Simulation summary

Within r2SCAN, Zr4MnRu3 (No. 123) is found to have a distance between the nearest zirconium and ruthenium atoms of 2.81 Å and a distance between the nearest zirconium and manganese atoms of 2.89 Å. LiNpBe2H8 (No. 164) was studied in r2SCAN, where its distance between the nearest beryllium and hydrogen atoms equals 1.40 Å, its distance between the nearest lithium and hydrogen atoms equals 1.88 Å and its distance between the nearest neptunium and hydrogen atoms equals 2.25 Å. Within r2SCAN, Mg2Pd6B (No. 123) is found to have a distance between the nearest palladium and boron atoms of 2.02 Å, a shortest Pd–Pd distance of 2.75 Å and a distance between the nearest magnesium and palladium atoms of 2.77 Å. CrFe5Pt6 (No. 65) was studied in r2SCAN, where its distance between the nearest iron and platinum atoms equals 2.68 Å and its distance between the nearest chromium and platinum atoms equals 2.69 Å. NbSbO4 (No. 2) was studied in r2SCAN, where its distance between the nearest niobium and oxygen atoms equals 1.79 Å and its distance between the nearest antimony and oxygen atoms equals 2.00 Å. Within r2SCAN+rVV10, Rb3MgHg2Cl9 (No. 164) is found to have a distance between the nearest magnesium and chlorine atoms of 2.48 Å, a distance between the nearest mercury and chlorine atoms of 2.62 Å and a distance between the nearest rubidium and chlorine atoms of 3.64 Å. Y2IrGa (No. 11) was studied in r2SCAN, where its distance between the nearest iridium and gallium atoms equals 2.67 Å and its distance between the nearest yttrium and iridium atoms equals 2.92 Å. Within r2SCAN+rVV10, NaInBr4 (No. 19) is found to have a distance between the nearest indium and bromine atoms of 2.52 Å and a distance between the nearest sodium and bromine atoms of 2.93 Å. Nd2MgCu2 (P4/mbm) was studied in r2SCAN, where its shortest Cu–Cu distance equals 2.67 Å, its distance between the nearest neodymium and copper atoms equals 2.99 Å and its distance between the nearest magnesium and copper atoms equals 3.13 Å. Li4AlRuO6 (No. 5) was studied in r2SCAN, where its distance between the nearest aluminum and oxygen atoms equals 1.91 Å, its distance between the nearest ruthenium and oxygen atoms equals 1.95 Å and its distance between the nearest lithium and oxygen atoms equals 2.02 Å. Ca2IrPtAl4 (No. 38) was studied in r2SCAN, where its distance between the nearest iridium and aluminum atoms equals 2.51 Å, its distance between the nearest platinum and aluminum atoms equals 2.55 Å, its distance between the nearest calcium and iridium atoms equals 2.89 Å and its distance between the nearest calcium and platinum atoms equals 2.91 Å. Sr2Pd2Zn15 (R-3m) was studied in r2SCAN, where its shortest Zn–Zn distance equals 2.56 Å, its distance between the nearest palladium and zinc atoms equals 2.74 Å and its distance between the nearest strontium and palladium atoms equals 3.07 Å.